NdO₁₂Ta₃Y₂ (C2/c, monoclinic) was studied in r2SCAN meta-GGA, where its density ρ equals 7.73 g/cm³ and its energy relative to competing phases equals 9 meV/atom.
Within r2SCAN+rVV10, LuMg₂S₃ (P3̄m1, trigonal) is found to have a density ρ of 4.90 g/cm³, an energy relative to competing phases of 81 meV/atom, a cohesion energy of 4.68 eV per atom and an electronic density of states at the Fermi level N(EF) of 0.19 per eV per atom.
BIn₂La₆ (Fm3̄m, cubic) was studied in r2SCAN meta-GGA, where its density ρ equals 6.31 g/cm³, its energy relative to competing phases equals 52 meV/atom, its cohesion energy equals 4.22 eV per atom and its electronic density of states at the Fermi level N(EF) equals 0.83 per eV per atom.
Within r2SCAN meta-GGA, AlN₈Ti₇ (Fm3̄m, cubic) is found to have a density ρ of 5.26 g/cm³, an energy relative to competing phases of 72 meV/atom, a cohesion energy of 6.50 eV per atom and an electronic density of states at the Fermi level N(EF) of 0.42 per eV per atom.
Within r2SCAN+rVV10, Hg₂Sn₁₇ (Fd3̄m, cubic) is found to have a density ρ of 5.94 g/cm³, an energy relative to competing phases of 25 meV/atom and a cohesion energy of 3.15 eV per atom.
Within r2SCAN meta-GGA, NbO₄Sb (Pna2₁, orthorhombic) is found to have a density ρ of 5.66 g/cm³, an energy relative to competing phases of -33 meV/atom and a cohesion energy of 5.67 eV per atom. Experimentally, it has a density of 5.728 g/cm³ (stibiocolumbite, calculated from X-ray cell).
Within r2SCAN+U, Al₂GeMnO₆ (R3, rhombohedral) is found to have a density ρ of 4.92 g/cm³.
Bi₄O₁₂Ra₃ (P4/mmm, tetragonal) was studied in GGA-PBEsol, where its density ρ equals 8.84 g/cm³, its energy relative to competing phases equals 42 meV/atom and its electronic density of states at the Fermi level N(EF) equals 0.10 per eV per atom.
CF₂Sc₂ (C2/m, monoclinic) was studied in r2SCAN meta-GGA, where its density ρ equals 3.04 g/cm³, its energy relative to competing phases equals 160 meV/atom and its cohesion energy equals 6.02 eV per atom.
BiNiO₂₁Pb₆Si₆Tl (P1̄, triclinic) was studied in r2SCAN meta-GGA, where its density ρ equals 6.85 g/cm³, its energy relative to competing phases equals 21 meV/atom and its cohesion energy equals 5.30 eV per atom.
Ga₃Lu (Pm3̄m, cubic) was studied in GGA-PBEsol, where its density ρ equals 9.03 g/cm³ and its electronic density of states at the Fermi level N(EF) equals 0.43 per eV per atom.
Within r2SCAN+rVV10, ordered Hg₀.₃₇₅Cd₀.₃₇₅Zn₀.₂₅S (R3m, rhombohedral) is found to have a density ρ of 5.82 g/cm³, an energy relative to competing phases of 27 meV/atom and a cohesion energy of 2.74 eV per atom.
forsterite (Mg2SiO4) (Pnma) was studied in r2SCAN+rVV10, where its density ρ equals 3.27 g/cm³, its energy relative to competing phases equals -23 meV/atom and its cohesion energy equals 5.95 eV per atom. In experiments on it, the density is 3.222 g/cm³ (forsterite).
Within r2SCAN meta-GGA, AlNTi₃ (Cmcm, orthorhombic) is found to have a density ρ of 4.44 g/cm³, an energy relative to competing phases of -26 meV/atom, a cohesion energy of 5.57 eV per atom and an electronic density of states at the Fermi level N(EF) of 0.55 per eV per atom.
Ta3V5N10 (Cmcm) was studied in r2SCAN meta-GGA, where its density ρ equals 8.75 g/cm³, its energy relative to competing phases equals 99 meV/atom, its cohesion energy equals 6.50 eV per atom and its electronic density of states at the Fermi level N(EF) equals 0.03 per eV per atom.
Within r2SCAN meta-GGA, Yb2Cu3Zn8Al6 (R-3m) is found to have a density ρ of 6.91 g/cm³, a cohesion energy of 2.88 eV per atom and an electronic density of states at the Fermi level N(EF) of 0.278 per eV per atom.
Within r2SCAN meta-GGA, Dy₄Mg₂O₁₂SiZr (P1̄, triclinic) is found to have a density ρ of 7.41 g/cm³ and an energy relative to competing phases of 81 meV/atom.
ZnF₂ (zinc fluoride) (Pa3̄, cubic) was studied in r2SCAN meta-GGA, where its density ρ equals 5.44 g/cm³, its energy relative to competing phases equals 33 meV/atom and its cohesion energy equals 3.63 eV per atom. Measurements on ZnF2 (P42/mnm) find a cohesive energy of 244.8 kcal/mol (experimental atomization energy per formula unit). Measurements on ZnF2 (rutile, P42/mnm) find a density of 4.95 g/cm³ (296 K, X-ray density).
CuPt3O4 (Cmmm) was studied in r2SCAN+rVV10, where its density ρ equals 12.09 g/cm³, its energy relative to competing phases equals 37 meV/atom, its cohesion energy equals 4.77 eV per atom and its electronic density of states at the Fermi level N(EF) equals 0.38 per eV per atom.
Within r2SCAN meta-GGA, MgMnPd (P4/nmm) is found to have a density ρ of 6.47 g/cm³, a cohesion energy of 3.46 eV per atom and an electronic density of states at the Fermi level N(EF) of 0.43 per eV per atom.
GaGe₂SbTe₆ (P1, triclinic) was studied in r2SCAN+rVV10, where its density ρ equals 5.46 g/cm³, its energy relative to competing phases equals 86 meV/atom and its cohesion energy equals 2.98 eV per atom.
In₂PdRh (P4/mmm, tetragonal) was studied in r2SCAN+rVV10, where its density ρ equals 10.89 g/cm³, its energy relative to competing phases equals 14 meV/atom, its cohesion energy equals 4.43 eV per atom and its electronic density of states at the Fermi level N(EF) equals 0.48 per eV per atom.
Within r2SCAN+D4, Mo₆P₅Te₂ (R3m, rhombohedral) is found to have a density ρ of 7.55 g/cm³, an energy relative to competing phases of 39 meV/atom and an electronic density of states at the Fermi level N(EF) of 0.37 per eV per atom.
FeH₅Mn₂ (P4/nmm, tetragonal) was studied in r2SCAN meta-GGA, where its density ρ equals 4.85 g/cm³, its energy relative to competing phases equals 71 meV/atom, its cohesion energy equals 2.88 eV per atom and its electronic density of states at the Fermi level N(EF) equals 0.09 per eV per atom.